First-principles data

Bis(ethylcyclopentadienyl)ruthenium adsorbed on a full inhibitor layer of methanethiol (bound by MeSH → CH3S* + ½ H2; 6.3 per nm²) on Ru(0001) (clean surface) (1.57 nm² supercell) was studied in transition-state theory on r2SCAN+rVV10 (remark: not checked against measurements; with estimated vibrations), where its Arrhenius activation energy Ea,des for desorption of the intact molecule, T = 250 °C equals 0.57 eV, its log10 of the attempt frequency for molecular desorption in s⁻¹ at 250 °C equals 18.2, its base-10 logarithm of the rate constant for desorption of the intact molecule in s⁻¹ at 150 °C equals 11.5 and its base-10 logarithm of the rate constant for desorption of the intact molecule in s⁻¹ at 250 °C equals 12.8.
SiH3Cl adsorbed on methylated a-SiO2 representing SiOCH, with surface densities of 2.8 nm⁻² for Si-CH3 and 1.4 nm⁻² for OH (1.45 nm² supercell) was studied in transition-state theory on HSE06-D3(BJ)//r2SCAN+rVV10 (remark: not checked against measurements; one patch of a glass that a learned potential made; the slab may have a lower form), where its Arrhenius activation energy Ea,des for desorption of the intact molecule, T = 250 °C equals 0.43 eV, its base-10 logarithm of the rate constant for desorption of the intact molecule in s⁻¹ at 150 °C equals 10.1, its base-10 logarithm of the rate constant for desorption of the intact molecule in s⁻¹ at 250 °C equals 11.1, its base-10 logarithm of the rate constant for desorption of the intact molecule in s⁻¹ at 350 °C equals 11.7 and its base-10 logarithm of the rate constant for desorption of the intact molecule in s⁻¹ at 450 °C equals 12.2.
Within transition-state theory on ωB97M-V//r2SCAN+rVV10, methoxytrimethylsilane adsorbed on amorphous Si3N4 with 4.3×10¹⁴ cm⁻² NH2 and 4.3×10¹⁴ cm⁻² NH (1.16 nm² supercell) (remark: not checked against measurements; one patch of a glass that a learned potential made; the slab has a lower form) is found to have an Arrhenius activation energy Ea,des for desorption of the intact molecule, T = 250 °C of 0.68 eV, a base-10 logarithm of the rate constant for desorption of the intact molecule in s⁻¹ at 150 °C of 9.2, a base-10 logarithm of the rate constant for desorption of the intact molecule in s⁻¹ at 250 °C of 10.8, a base-10 logarithm of the rate constant for desorption of the intact molecule in s⁻¹ at 350 °C of 11.8 and a base-10 logarithm of the rate constant for desorption of the intact molecule in s⁻¹ at 450 °C of 12.6.
RuO4 adsorbed on a full inhibitor layer of benzotriazole (bound by benzotriazole → C6H4N3* + ½ H2; 5.0 per nm²) on bare TiN(100) (1.78 nm² cell) was studied in transition-state theory on optB88-vdW//r2SCAN+rVV10 (remark: not checked against measurements; it binds more strongly between the inhibitors; the adsorbed precursor is ionized, so this holds only at about one per cell; with estimated vibrations), where its Arrhenius activation energy Ea,des for desorption of the intact molecule, T = 250 °C equals 0.71 eV, its base-10 logarithm of the rate constant for desorption of the intact molecule in s⁻¹ at 150 °C equals 7.0, its base-10 logarithm of the rate constant for desorption of the intact molecule in s⁻¹ at 250 °C equals 8.6 and its base-10 logarithm of the rate constant for desorption of the intact molecule in s⁻¹ at 350 °C equals 9.7.
Thiophene adsorbed on amorphous HfO2 with 6.7 OH per nm² (1.19 nm² cell) was studied in transition-state theory on ωB97M-V//r2SCAN+rVV10 (remark: not checked against measurements; one patch of a glass that a learned potential made), where its Arrhenius activation energy Ea,des for desorption of the intact molecule, T = 250 °C equals 0.75 eV, its base-10 logarithm of the rate constant for desorption of the intact molecule in s⁻¹ at 150 °C equals 6.9, its base-10 logarithm of the rate constant for desorption of the intact molecule in s⁻¹ at 250 °C equals 8.6, its base-10 logarithm of the rate constant for desorption of the intact molecule in s⁻¹ at 350 °C equals 9.8 and its base-10 logarithm of the rate constant for desorption of the intact molecule in s⁻¹ at 450 °C equals 10.6.
Within transition-state theory on rev-vdW-DF2//r2SCAN+rVV10, pyrrole adsorbed on bare Cu(111) (0.88 nm² cell) (remark: this method missed its lab check on desorption) is found to have an Arrhenius activation energy Ea,des for desorption of the intact molecule, T = 250 °C of 0.54 eV, a base-10 logarithm of the rate constant for desorption of the intact molecule in s⁻¹ at 150 °C of 9.5, a base-10 logarithm of the rate constant for desorption of the intact molecule in s⁻¹ at 250 °C of 10.7, a base-10 logarithm of the rate constant for desorption of the intact molecule in s⁻¹ at 350 °C of 11.5 and a base-10 logarithm of the rate constant for desorption of the intact molecule in s⁻¹ at 450 °C of 12.1.
SiH2Cl2 adsorbed on OH-terminated amorphous Al2O3 (7.2 OH nm⁻²) (1.11 nm² supercell) was studied in transition-state theory on HSE06-D3(BJ)//r2SCAN+rVV10 (remark: not checked against measurements; includes a surface proton's move; one patch of a glass that a learned potential made; the slab has a lower form), where its Arrhenius activation energy Ea,des for desorption of the intact molecule, T = 250 °C equals 1.09 eV, its base-10 logarithm of the rate constant for desorption of the intact molecule in s⁻¹ at 150 °C equals 4.4, its base-10 logarithm of the rate constant for desorption of the intact molecule in s⁻¹ at 250 °C equals 7.0, its base-10 logarithm of the rate constant for desorption of the intact molecule in s⁻¹ at 350 °C equals 8.6 and its base-10 logarithm of the rate constant for desorption of the intact molecule in s⁻¹ at 450 °C equals 9.8.
Tetrakis(ethylmethylamido)hafnium adsorbed on a full inhibitor layer of pyridine (bound by pyridine → C5H4N* + ½ H2; 4.7 per nm²), less one molecule per cell, on W(110) (clean surface) (1.48 nm² supercell) was studied in transition-state theory on r2SCAN+rVV10 (remark: not checked against measurements; with estimated vibrations), where its Arrhenius activation energy Ea,des for desorption of the intact molecule, T = 250 °C equals 1.03 eV, its log10 of the attempt frequency for molecular desorption in s⁻¹ at 250 °C equals 20.4, its base-10 logarithm of the rate constant for desorption of the intact molecule in s⁻¹ at 150 °C equals 8.2, its base-10 logarithm of the rate constant for desorption of the intact molecule in s⁻¹ at 250 °C equals 10.5 and its base-10 logarithm of the rate constant for desorption of the intact molecule in s⁻¹ at 350 °C equals 12.1.